Relaxed structures from a DFT study of Y in place of Hf at the 180° domain wall on (010) in polar orthorhombic (Pca21) HfO2

They can include metastable forms and reference structures, such as a clean host or a free molecule. Learned potentials proposed many of the starting structures, and made any amorphous part.

The defect with the wall at one place (Hf71O144Y, charge -1), relaxed in r2SCAN+rVV10:
216
Lattice="5.013 5.2835 0 -5.013 5.2835 0 -0.0003 0.0006 45.7953" pbc="T T T"
O -1.308 1.584 0.009
O 1.211 3.773 0.016
O -1.296 4.159 0.007
O 3.717 4.159 0.007
O -3.813 6.347 0.005
O 1.2 6.347 0.005
O -1.308 6.868 0.009
O 1.211 9.056 0.016
Hf 0.036 2.545 1.238
Hf -2.475 5.379 1.235
Hf 2.538 5.379 1.235
Hf 0.036 7.828 1.238
O 1.738 1.902 2.273
O -0.768 6.016 2.271
O 4.245 6.016 2.271
O 1.738 7.185 2.273
O -0.827 3.407 2.853
O -3.333 4.511 2.853
O 1.68 4.511 2.853
O -0.827 8.691 2.853
Hf -2.542 2.788 3.922
Hf 2.471 2.789 3.922
Hf -0.036 5.13 3.921
Hf -0.036 10.413 3.921
O -1.271 1.446 4.929
O -3.777 6.47 4.929
O 1.236 6.47 4.929
O -1.271 6.73 4.929
O 1.226 3.837 5.278
O -1.281 4.08 5.278
O 3.732 4.08 5.278
O 1.226 9.12 5.278
Hf -0.019 2.472 6.301
Hf -2.526 5.442 6.302
Hf 2.487 5.443 6.302
Hf -0.019 7.756 6.301
O 1.783 1.932 7.29
O -0.723 5.981 7.29
O 4.29 5.981 7.29
O 1.783 7.216 7.29
O -0.736 3.345 7.984
O -3.242 4.567 7.984
O 1.771 4.567 7.984
O -0.736 8.629 7.984
Hf -2.536 2.802 9.001
Hf 2.477 2.802 9.001
Hf -0.03 5.11 9
Hf -0.03 10.393 9
O -1.275 1.421 9.977
O -3.781 6.489 9.976
O 1.232 6.489 9.977
O -1.275 6.705 9.977
O 1.217 3.85 10.355
O -1.289 4.06 10.355
O 3.724 4.06 10.355
O 1.217 9.134 10.355
Hf -0.027 2.463 11.367
Hf -2.534 5.445 11.367
Hf 2.479 5.445 11.368
Hf -0.027 7.747 11.367
O 1.785 1.935 12.342
O -0.722 5.974 12.343
O 4.293 5.973 12.342
O 1.786 7.218 12.342
O -0.734 3.339 13.047
O -3.24 4.569 13.048
O 1.773 4.568 13.047
O -0.732 8.622 13.048
Hf -2.541 2.801 14.069
Hf 2.473 2.799 14.069
Hf -0.034 5.106 14.069
Hf -0.034 10.391 14.069
O -1.276 1.419 15.029
O -3.781 6.488 15.034
O 1.231 6.487 15.033
O -1.276 6.701 15.037
O 1.209 3.847 15.413
O -1.298 4.058 15.412
O 3.714 4.056 15.411
O 1.209 9.133 15.417
Hf -0.034 2.46 16.435
Hf -2.539 5.443 16.439
Hf 2.476 5.441 16.435
Hf -0.032 7.745 16.435
O 1.773 1.93 17.409
O -0.729 5.976 17.411
O 4.293 5.965 17.388
O 1.78 7.215 17.399
O -0.75 3.348 18.096
O -3.244 4.574 18.114
O 1.761 4.564 18.104
O -0.739 8.625 18.102
Hf -2.552 2.793 19.131
Hf 2.476 2.791 19.138
Hf -0.038 5.096 19.137
Hf -0.041 10.4 19.14
O -1.281 1.423 20.037
O -3.787 6.481 20.143
O 1.223 6.477 20.104
O -1.283 6.697 20.112
O 1.206 3.816 20.466
O -1.297 4.042 20.488
O 3.704 4.064 20.451
O 1.2 9.115 20.476
Hf -0.056 2.451 21.512
Hf -2.537 5.411 21.518
Hf 2.445 5.422 21.498
Hf -0.044 7.749 21.517
O 4.136 6.05 22.411
O -0.784 5.975 22.507
O 1.664 7.13 22.573
O 1.635 1.782 22.651
O -3.125 4.441 23.13
O 1.742 4.519 23.14
O -0.824 8.594 23.112
O -0.695 3.291 23.221
Hf -2.467 2.725 24.213
Hf 2.541 2.759 24.229
Hf 0.04 5.186 24.199
Y -4.919 5.282 24.18
O 1.216 3.787 25.436
O 1.242 6.429 25.398
O -1.234 6.772 25.383
O -1.312 1.532 25.55
O -1.268 4.213 25.455
O 3.705 4.166 25.471
O 1.277 8.998 25.495
O -3.73 6.565 25.637
Hf 2.425 5.22 26.644
Hf -0.121 8.041 26.639
Hf -0.066 2.761 26.673
Hf -2.606 5.181 26.684
O 3.202 3.382 27.741
O -4.325 4.579 27.733
O 0.71 4.582 27.722
O -1.787 3.401 27.759
O 3.218 6.042 28.346
O -1.783 6.062 28.325
O 0.727 7.192 28.305
O 0.692 1.931 28.388
Hf -0.049 5.454 29.344
Hf 2.456 7.785 29.349
Hf -0.055 0.176 29.361
Hf -2.561 7.795 29.362
O 1.206 3.863 30.404
O -1.297 4.108 30.406
O 3.711 4.105 30.409
O 1.206 9.139 30.399
O 1.173 6.499 30.747
O -1.333 1.46 30.763
O -3.836 6.499 30.774
O -1.329 6.744 30.751
Hf -0.063 2.822 31.734
Hf -2.567 5.136 31.734
Hf 2.441 5.142 31.734
Hf -0.063 8.105 31.732
O -1.859 3.368 32.767
O 3.152 3.369 32.766
O 0.647 4.589 32.767
O 0.648 9.87 32.767
O 0.631 1.957 33.464
O -1.871 6.003 33.459
O 3.14 6 33.463
O 0.637 7.237 33.457
Hf -0.066 0.184 34.433
Hf -0.067 5.468 34.434
Hf -2.574 7.773 34.432
Hf 2.441 7.772 34.434
O 1.198 3.871 35.457
O -1.308 4.085 35.457
O 3.705 4.085 35.457
O 1.198 9.153 35.457
O -1.329 1.446 35.833
O -3.836 6.508 35.832
O 1.177 6.509 35.831
O -1.33 6.73 35.831
Hf -0.064 2.822 36.803
Hf -2.571 5.131 36.802
Hf 2.442 5.132 36.802
Hf -0.065 8.105 36.803
O -1.862 3.367 37.828
O 3.15 3.367 37.828
O 0.644 4.585 37.828
O 0.644 9.869 37.828
O 0.627 1.952 38.52
O -1.879 6 38.52
O 3.134 6 38.52
O 0.627 7.235 38.52
Hf -0.078 0.177 39.502
Hf -0.078 5.46 39.502
Hf -2.584 7.773 39.501
Hf 2.429 7.773 39.501
O 1.188 3.853 40.534
O -1.318 4.096 40.533
O 3.695 4.096 40.534
O 1.188 9.136 40.534
O -1.336 1.464 40.882
O -3.843 6.485 40.882
O 1.17 6.485 40.882
O -1.336 6.747 40.881
Hf -0.061 2.803 41.883
Hf -2.568 5.144 41.881
Hf 2.445 5.144 41.881
Hf -0.061 8.086 41.883
O -1.772 3.425 42.961
O 3.241 3.425 42.961
O -4.278 4.521 42.961
O 0.735 4.521 42.961
O 0.667 1.916 43.538
O -1.839 6.031 43.536
O 3.174 6.031 43.536
O 0.667 7.199 43.538
Hf 2.372 2.553 44.567
Hf -0.138 5.389 44.564
Hf 4.875 5.388 44.564
Hf 2.372 7.837 44.567

The defect with the wall at one place (Hf71O144Y, charge -1), relaxed in r2SCAN+rVV10:
216
Lattice="5.013 5.2835 0 -5.013 5.2835 0 -0.0003 0.0006 45.7953" pbc="T T T"
O -1.305 1.586 0.007
O 1.218 3.774 0.014
O -1.289 4.16 0.014
O 3.724 4.16 0.013
O -3.812 6.348 0.007
O 1.201 6.348 0.007
O -1.305 6.869 0.007
O 1.218 9.057 0.014
Hf 0.036 2.55 1.235
Hf -2.471 5.383 1.235
Hf 2.542 5.383 1.235
Hf 0.036 7.833 1.235
O 1.74 1.908 2.273
O -0.767 6.023 2.273
O 4.246 6.023 2.273
O 1.74 7.192 2.273
O -0.824 3.413 2.854
O -3.331 4.518 2.854
O 1.683 4.518 2.854
O -0.824 8.696 2.854
Hf -2.541 2.795 3.92
Hf 2.472 2.795 3.92
Hf -0.035 5.136 3.92
Hf -0.035 10.419 3.92
O -1.272 1.452 4.93
O -3.778 6.477 4.93
O 1.235 6.477 4.93
O -1.272 6.736 4.93
O 1.227 3.843 5.279
O -1.28 4.086 5.279
O 3.733 4.086 5.279
O 1.227 9.127 5.279
Hf -0.02 2.479 6.3
Hf -2.526 5.449 6.3
Hf 2.487 5.449 6.3
Hf -0.02 7.763 6.3
O 1.782 1.939 7.29
O -0.725 5.989 7.29
O 4.288 5.989 7.29
O 1.782 7.223 7.29
O -0.737 3.352 7.985
O -3.244 4.576 7.985
O 1.77 4.576 7.985
O -0.737 8.636 7.985
Hf -2.539 2.81 9
Hf 2.474 2.81 9
Hf -0.032 5.117 8.999
Hf -0.032 10.401 8.999
O -1.278 1.429 9.978
O -3.785 6.498 9.977
O 1.228 6.498 9.978
O -1.278 6.712 9.978
O 1.215 3.858 10.356
O -1.291 4.068 10.356
O 3.722 4.068 10.356
O 1.215 9.142 10.356
Hf -0.031 2.472 11.366
Hf -2.537 5.454 11.367
Hf 2.476 5.454 11.367
Hf -0.03 7.756 11.367
O 1.782 1.944 12.342
O -0.725 5.982 12.344
O 4.289 5.981 12.342
O 1.782 7.227 12.343
O -0.737 3.347 13.049
O -3.244 4.579 13.049
O 1.77 4.578 13.049
O -0.736 8.63 13.05
Hf -2.547 2.811 14.068
Hf 2.467 2.809 14.068
Hf -0.04 5.114 14.068
Hf -0.04 10.399 14.069
O -1.284 1.426 15.03
O -3.788 6.499 15.032
O 1.223 6.498 15.033
O -1.283 6.709 15.036
O 1.203 3.86 15.415
O -1.304 4.066 15.415
O 3.709 4.063 15.414
O 1.203 9.145 15.418
Hf -0.039 2.468 16.433
Hf -2.546 5.455 16.436
Hf 2.47 5.453 16.433
Hf -0.039 7.753 16.433
O 1.778 1.948 17.398
O -0.729 5.981 17.405
O 4.294 5.97 17.384
O 1.78 7.23 17.394
O -0.751 3.352 18.103
O -3.251 4.587 18.117
O 1.759 4.578 18.11
O -0.742 8.628 18.11
Hf -2.568 2.813 19.132
Hf 2.458 2.808 19.138
Hf -0.05 5.105 19.137
Hf -0.058 10.403 19.14
O -1.306 1.417 20.024
O -3.804 6.512 20.101
O 1.206 6.507 20.088
O -1.3 6.694 20.099
O 1.195 3.857 20.48
O -1.311 4.037 20.487
O 3.692 4.051 20.466
O 1.19 9.153 20.494
Hf -0.057 2.449 21.489
Hf -2.541 5.447 21.5
Hf 2.446 5.456 21.491
Hf -0.049 7.744 21.504
O 4.222 5.999 22.342
O -0.702 5.931 22.442
O 1.73 1.887 22.523
O 1.753 7.213 22.494
O -0.669 3.286 23.24
O -3.091 4.529 23.183
O 1.796 4.575 23.208
O -0.793 8.543 23.163
Hf -2.522 2.806 24.214
Hf 2.469 2.804 24.226
Hf -0.029 5.111 24.196
Y -0.019 10.437 24.179
O 1.224 6.491 25.217
O -1.26 6.682 25.196
O -1.314 1.483 25.315
O -3.736 6.577 25.317
O 1.209 3.882 25.584
O -1.262 4.097 25.583
O 1.278 9.097 25.631
O 3.692 3.995 25.668
Hf -0.019 2.505 26.594
Hf -2.532 5.435 26.581
Hf 2.478 5.441 26.575
Hf -0.037 7.772 26.564
O 1.649 1.841 27.749
O -0.843 6.069 27.678
O 4.17 6.063 27.702
O 1.651 7.122 27.707
O 1.767 4.533 28.248
O -0.745 3.39 28.262
O -3.231 4.541 28.265
O -0.708 8.653 28.281
Hf -2.443 2.742 29.258
Hf 2.594 2.756 29.264
Hf 0.078 5.186 29.251
Hf 0.088 10.472 29.256
O 1.268 3.709 30.527
O -1.237 4.238 30.529
O 3.776 4.245 30.533
O 1.269 8.986 30.537
O -1.353 1.538 30.574
O -3.862 6.405 30.591
O 1.159 6.407 30.559
O -1.349 6.814 30.573
Hf -0.095 2.742 31.728
Hf -2.6 5.196 31.733
Hf 2.409 5.204 31.73
Hf -0.1 8.028 31.734
O -1.795 3.391 32.804
O 3.213 3.392 32.801
O -4.302 4.546 32.808
O 0.709 4.551 32.801
O 0.727 1.894 33.395
O 3.237 6.049 33.391
O -1.776 6.051 33.391
O 0.733 7.173 33.386
Hf -0.046 0.158 34.419
Hf -0.047 5.439 34.417
Hf -2.555 7.785 34.418
Hf 2.46 7.785 34.417
O 1.206 3.842 35.465
O -1.3 4.099 35.465
O 3.712 4.099 35.465
O 1.207 9.124 35.466
O -1.324 1.455 35.812
O -3.83 6.486 35.813
O 1.182 6.486 35.809
O -1.324 6.739 35.811
Hf -0.06 2.809 36.801
Hf -2.566 5.131 36.801
Hf 2.447 5.132 36.801
Hf -0.06 8.092 36.801
O -1.847 3.366 37.833
O 3.166 3.366 37.832
O 0.66 4.575 37.832
O 0.66 9.858 37.833
O 0.645 1.94 38.512
O -1.861 6 38.512
O 3.152 6 38.512
O 0.646 7.223 38.511
Hf -0.069 0.169 39.498
Hf -0.069 5.453 39.498
Hf -2.575 7.77 39.497
Hf 2.438 7.77 39.498
O 1.196 3.845 40.535
O -1.31 4.094 40.535
O 3.703 4.094 40.535
O 1.196 9.128 40.535
O -1.33 1.461 40.88
O -3.836 6.478 40.88
O 1.176 6.478 40.879
O -1.33 6.745 40.879
Hf -0.055 2.798 41.88
Hf -2.562 5.141 41.88
Hf 2.451 5.141 41.88
Hf -0.055 8.081 41.88
O -1.762 3.423 42.964
O -4.268 4.515 42.963
O 0.745 4.515 42.963
O -1.762 8.707 42.964
O 0.673 1.909 43.536
O -1.833 6.028 43.535
O 3.18 6.028 43.536
O 0.673 7.193 43.536
Hf 2.374 2.551 44.563
Hf -0.133 5.385 44.563
Hf 4.88 5.385 44.563
Hf 2.375 7.835 44.563
